LiMgGeOsO6 [Pnn2]
functional: DFT-r2SCAN
maximum on-site magnetic moment: 1.31 μ_B
net magnetization: 0.00 T
energy gain of the FM state over the most stable alternative spin configuration: -57 meV per magnetic atom